Q: What does GGA-PBEsol give for K3ClBr2 (space group P-3m1)?
A: The mean atomic volume is 33.6 Å³/atom.

Task: estimate the GGA-PBEsol result for Ni2B (space group I4/mcm) (remark: without LO-TO splitting).
Answer: maximum zone-center phonon frequency (no LO-TO splitting) 500 cm-1

Q: What does DFT-LDA give for Ga3BP4 (space group P-4m2) (+0.75% biaxial strain in the (001) plane)?
A: The mean atomic volume is 17.8 Å³/atom.

Task: estimate the r²SCAN result for BeHF (space group I212121) (-3% biaxial strain in the (100) plane, other dimensions held).
Answer: wavenumber of the lowest-lying optical phonon at the Brillouin zone centre (negative if imaginary) 137.8 cm-1, mean clamped-ion dielectric constant 2.132 and zero-frequency electronic refractive index (directional average) 1.460

Task: estimate the HSE06+D3(BJ) result for Sb2N2TeSe (space group P-1) (remark: doubtful: the cell isn't fully relaxed).
Answer: heat of formation 0.04 eV atom⁻¹

Task: estimate the GGA-PBEsol result for Zn3PbSe4 (space group P-43m) (remark: doubtful: the gap is so narrow that the bands may be crossed or inverted).
Answer: calculated VBM–CBM gap 0.08 eV

Q: What does HSE give for Ge2Sn5C (space group Amm2)?
A: The DOS within ~0.4 eV of EF is 0.254 states/eV per atom.

Task: estimate the HSE result for In2AlAsSb2 (space group I-4m2) (+3% biaxial strain in the (001) plane).
Answer: calculated lowest direct bandgap 0.428 eV

Task: estimate the DFT-LDA result for GaPd3Mg2 (space group P-3m1).
Answer: mean atomic volume 14.6 Å³/atom

Q: What does PET-MAD-S 1.6 (machine-learned potential) give for AuAgCu2 (space group I4/mmm)?
A: The shear modulus (VRH average) is 36.95 GPa, the E_Hill is 100.8 GPa, the elastic tensor component C11 is 177.6 GPa, the elastic tensor component C12 is 96.76 GPa, the elastic tensor component C13 is 113.0 GPa and the elastic tensor component C33 is 128.0 GPa.

Q: What does r²SCAN+rVV10 give for In2Sc3N5 (space group R-3m)?
A: The hole conductivity effective mass (directional harmonic mean) is 0.419 m0.

Task: estimate the r²SCAN result for KCsGeCl6 (space group F-43m).
Answer: electron effective mass 0.59 m0

Q: What does SevenNet-0 (machine-learned potential) give for CrN (chromium nitride) (space group P-62m)?
A: The wavenumber of the lowest-lying optical phonon at the Brillouin zone centre (negative if imaginary) is 80.66 cm-1.

Task: estimate the r²SCAN+rVV10+SOC result for TiSeTe (space group C2/m) (fixed HfSeTe cell).
Answer: DOS within ~0.2 eV of EF 0.321 states/eV per atom

Task: estimate the HSE12 result for PtAg (space group P4/nmm) (fixed RuPt cell).
Answer: calculated VBM–CBM gap 0.00 eV

Q: What does r²SCAN give for MgCN2 (magnesium cyanamide) (space group R-3m) (under 12 GPa pressure)?
A: The electron effective mass is 0.95 m0.

Task: estimate the r²SCAN result for Sr4SnAs (space group Cmcm).
Answer: wavenumber of the lowest-lying optical phonon at the Brillouin zone centre (negative if imaginary) -33.01 cm-1

Task: estimate the mBEEF result for NiTaGe2 (space group P4/mmm).
Answer: mean atomic volume 14.1 Å³/atom

Q: What does r²SCAN give for Ag2Ca (space group Imma)?
A: The wavenumber of the lowest-lying optical phonon at the Brillouin zone centre (negative if imaginary) is 58.49 cm-1.

Q: What does GGA-PBEsol give for LaY3Sb2Se2 (space group Pm)?
A: The longitudinal acoustic velocity (polycrystalline average) is 4.479 km s⁻¹, the transverse elastic wave velocity in the polycrystal is 2.530 km s⁻¹ and the Debye temperature ΘD from the average sound velocity is 279.4 K.

Task: estimate the GGA-PBEsol result for ZnPt2ScCa (space group I-4m2).
Answer: heat of formation -0.86 eV atom⁻¹

Task: estimate the LC-ωPBE result for full-Heusler AlFe2Nb (+2% equibiaxial strain in (110), other strain components zero).
Answer: calculated VBM–CBM gap 5.52 eV

Q: What does MACE-MPA-0 (machine-learned potential) give for PtVTa2 (space group P4/mmm) (remark: without LO-TO splitting)?
A: The maximum zone-center phonon frequency (no LO-TO splitting) is 198 cm-1.

Q: What does AM05 give for Mg3Y2Mn (space group P4/mmm)?
A: The calculated VBM–CBM gap is 0.00 eV.